Within DFT-HSE06, Fe2VSe4 (space group C2/m) is found to have a calculated energy band gap of 0.2 eV.
Within DFT-r2SCAN, AgSe2O5 (space group No. 60) is found to have a nearest-neighbour Se–O distance of 1.66 Å and a nearest-neighbour Ag–O distance of 2.12 Å.
Within DFT-r2SCAN, BaZrTeO6 (space group P-31c) is found to have an average Ba Bader charge of 1.71 e, an average Zr Bader charge of 2.67 e, an average Te Bader charge of 3.42 e and an average O Bader charge of -1.30 e.
Within DFT-r2SCAN, NiCu2GeS4 (space group No. 5) is found to have an energy separation to the next valence band of the same spin of 0.05 eV.
Sr8Sn2Ge (space group C2/m) was studied in DFT-r2SCAN, where its ΔE_f equals -0.5 eV atom⁻¹.
Ca3Ni2Ge3 (space group Cmcm) was studied in DFT-r2SCAN, where its interband ε_2 at 3 eV equals 8.7 and its interband ε_2 at 5 eV equals 5.7.
Ga2ZnSe2S2 (space group No. 5) was studied in r²SCAN shifted to the HSE06 gap, where its optical absorption edge at 1 μm⁻¹ (direct transitions only) equals 2.99 eV, its calculated absorption edge offset above E_g equals 0.14 eV, its optical absorption edge at 10 μm⁻¹ (direct transitions only) equals 3.80 eV, its direct optical absorption coefficient α at λ = 589 nm equals 0.00 per μm and its ideal solar cell efficiency for a 0.5 μm thick absorber with direct absorption only equals 5.0 %.
Within r²SCAN+rVV10, AgFr2Br4 (space group No. 139) is found to have a PDOS(E_F) of silver 4d orbitals per eV per atom of Ag of 0.81 and a PDOS(E_F) of bromine 4p orbitals per eV per atom of Br of 0.56.